DFT results

Task: estimate the SevenNet-l3i5 (machine-learned potential) result for ZrY4 (space group No. 87).
Answer: formation energy 0.07 eV/atom

Q: What does DD-RSH-CAM give for Pd2K4S3O3 (space group No. 8)?
A: The computed band gap is 2.00 eV.